Computed values

We ran PET-MAD-S 1.6 (machine-learned potential) on the neutral Th vacancy in ThAgPO in P4/nmm (32-atom supercell, elemental reference states) and found that its defect formation energy is 7.5 eV. We ran SevenNet-0 (machine-learned potential) on a neutral Mo vacancy in WMo in Cmmm (32-atom cell, Mo-rich) and found that its defect formation energy is 2.7 eV. When a neutral C-on-N antisite (site 1 of 2) in Ti$_4$CN$_3$ in Pmmm (32-atom supercell, elemental reference states) is calculated with LDA, the defect formation energy is 2.4 eV. When the neutral Ga vacancy in ordered In$_{0.5}$Ga$_{0.5}$S in R3m (28-atom supercell, elemental reference states) is calculated with LDA (remark: doubtful: it includes the strain energy of another functional's geometry), the defect formation energy is 2.4 eV. We ran PET-OMat-S (machine-learned potential) on a neutral O vacancy (6-fold site) in La2O3 in P-3m1 (under -1% of biaxial strain in the (0001) plane, 30-atom cell, La-rich) and found that its defect formation energy is 0.5 eV. We ran PBEsol+D3 on a neutral Zn vacancy in ZnTe in I-4m2 (under +1.6% of biaxial strain in the (001) plane, 32-atom cell, Te-rich) (remark: doubtful: it includes the strain energy of another functional's geometry) and found that its defect formation energy is 1.5 eV. When the neutral Rh vacancy (site 1 of 2) in Rh$_5$PtB$_6$ in R32 (24-atom supercell, elemental reference states) is calculated with PBEsol, the defect formation energy is 2.9 eV. When a neutral native P interstitial in ordered CdAs$_{0.5}$P$_{1.5}$ in C2 (24-atom supercell, elemental reference states) is calculated with PET-MAD-S 1.6 (machine-learned potential), the defect formation energy is 1.3 eV. When a neutral As-on-In antisite (site 3 of 3) in ordered In$_{0.75}$Ga$_{0.25}$As in P1 (32-atom supercell, elemental reference states) is calculated with PBE (remark: doubtful: it includes the strain energy of another functional's geometry), the defect formation energy is 1.4 eV. When the neutral Tl vacancy in Cr$_2$Tl in I4/mmm (Tl-rich limit, 27-atom supercell) is calculated with r2SCAN, the defect formation energy is 0.4 eV. We ran r2SCAN on the neutral P vacancy (site 1 of 2) in ordered InP$_{0.6}$As$_{0.4}$ in Cm (30-atom supercell, elemental reference states) and found that its defect formation energy is 2.9 eV. We ran r2SCAN on a neutral O interstitial in MgZn3O4 in P3m1 (32-atom cell, from the pure elements) (remark: doubtful: it includes the strain energy of another functional's geometry) and found that its defect formation energy is 2.1 eV. When the neutral P vacancy (next to 6 Nb) in TaNb$_2$P$_3$ in P-6m2 (24-atom supercell, elemental reference states) is calculated with LAK (remark: doubtful: it includes the strain energy of another functional's geometry), the defect formation energy is 3.9 eV. When the neutral O vacancy (4-fold site) in tetragonal double perovskite Sr$_2$GaSbO$_6$ (40-atom supercell, elemental reference states) is calculated with RPBE (remark: doubtful: it includes the strain energy of another functional's geometry), the defect formation energy is 3.0 eV. We ran PET-OMat-S (machine-learned potential) on a neutral Se vacancy (next to 3 V) in VTaSe4 in P-6m2 (under -0.8% of biaxial strain in the (0001) plane, 24-atom cell, from the pure elements) (remark: doubtful: it includes the strain energy of another functional's geometry) and found that its defect formation energy is 1.7 eV. When the neutral Rh vacancy in RhPtO$_4$ in Cmmm (24-atom supercell, elemental reference states) is calculated with SevenNet-l3i5 (machine-learned potential), the defect formation energy is 4.8 eV. We ran PBE on the neutral Ga vacancy in Be$_4$ReGa in F-43m (24-atom supercell, elemental reference states) (remark: doubtful: it includes the strain energy of another functional's geometry) and found that its defect formation energy is 1.7 eV. When a neutral S vacancy (site 1 of 3) in HfZrS3Se in P3m1 (24-atom cell, from the pure elements) is calculated with PBE+D3(BJ), the defect formation energy is 4.4 eV. We ran LDA on the neutral B interstitial in ZrTi$_2$N$_3$ in P-3m1 (24-atom supercell, elemental reference states) (remark: doubtful: it includes the strain energy of another functional's geometry) and found that its defect formation energy is 4.1 eV. When the neutral C vacancy (next to 3 Ta and 3 Zr) in ZrTa$_2$C$_3$ in P-3m1 (24-atom supercell, elemental reference states) is calculated with r²SCAN+SOC (remark: doubtful: it includes the strain energy of another functional's geometry), the defect formation energy is 1.3 eV. When the neutral Re vacancy in MoReS$_2$Te$_2$ in Imm2 (24-atom supercell, elemental reference states) is calculated with optB88-vdW (remark: doubtful: it includes the strain energy of another functional's geometry), the defect formation energy is 2.0 eV. When the neutral Al vacancy (site 3 of 3) in Na$_7$Al$_3$O$_8$ in P-1 (36-atom supercell, elemental reference states) is calculated with LDA (remark: doubtful: it includes the strain energy of another functional's geometry), the defect formation energy is 12.6 eV. We ran PET-OMAD-S (machine-learned potential) on the neutral H interstitial in Hf$_6$C$_5$ in C2/m (C-rich limit, 33-atom supercell) and found that its defect formation energy is -1.0 eV. When the neutral Al vacancy (next to 10 Al and 2 Co) in CoAl$_5$ in P2/m (Al-rich limit, 36-atom supercell) is calculated with r2SCAN (remark: doubtful: it includes the strain energy of another functional's geometry), the defect formation energy is 0.9 eV. We ran r2SCAN on the neutral S vacancy in zirconium sulfocarbide MAX phase in P6$_3$/mmc (32-atom supercell, elemental reference states) and found that its defect formation energy is 4.5 eV. When the neutral Mo vacancy (site 1 of 3) in ordered W$_{0.25}$Mo$_{0.75}$S$_{0.75}$Te$_{1.25}$ in Cm (24-atom supercell, elemental reference states) is calculated with LDA (remark: doubtful: it includes the strain energy of another functional's geometry), the defect formation energy is 4.0 eV. When the neutral Mo vacancy (site 2 of 2) in ordered W$_{0.25}$Mo$_{0.75}$N in P-3m1 (32-atom supercell, elemental reference states) is calculated with PET-OMAD-S (machine-learned potential), the defect formation energy is 0.2 eV. We ran PET-OMAD-S (machine-learned potential) on a neutral W vacancy (site 2 of 2) in W3MoSi8 in Pmmm (24-atom cell, from the pure elements) and found that its defect formation energy is 3.5 eV. When the neutral Sn vacancy in SnS$_2$ (stannic sulfide) in I-42d (Sn-rich limit, 30-atom supercell) is calculated with PBEsol (remark: doubtful: it includes the strain energy of another functional's geometry), the defect formation energy is 2.2 eV. When the neutral B interstitial in rock salt zirconium(III) nitride (N-rich limit, 32-atom supercell) is calculated with TPSS (remark: doubtful: it includes the strain energy of another functional's geometry), the defect formation energy is 3.9 eV. When the neutral O vacancy in Ag$_5$Pb$_2$O$_6$ in P-31m (26-atom supercell, elemental reference states) is calculated with PBE, the defect formation energy is 1.8 eV. We ran PBE on the neutral Ta vacancy (site 2 of 3) in ZrTa$_3$C$_4$ in P2$_1$/m (32-atom supercell, elemental reference states) and found that its defect formation energy is 4.8 eV.